Computed values

[r²SCAN with semicore states] low-density a-InGaZnO₄ (ρ = 5.53 g/cm³), O atom (bonded to 2 In, 1 Ga and 1 Zn at 1.88 to 2.26 Å), defect-free, quenched sample 5 (remark: such values missed their lab check; a learned potential made the glass; the sign means little, as η is near 1): ¹⁷O quadrupolar coupling constant C_Q = 2.97 MHz